When rhombohedral gallium aluminum oxide (GaAl$_{3}$O$_{6}$) (R3) is calculated with MACE-MPA-0 (machine-learned potential), the cell volume per atom is 9.0 Å^3/atom.

When Ba3TaTi2O9 (Cmmm) (+0.5% uniaxial strain along [001]) is calculated with DFT-PBEsol, the a-axis length is 5.665 Å, the unit-cell parameter b is 16.99 Å, the length of lattice vector c is 4.031 Å, the density is 7.126 g/cm3, the average nearest-neighbour interatomic distance is 2.151 Å and the minimum first-shell coordination distance d$_{min}$ of Ti is 1.977 Å.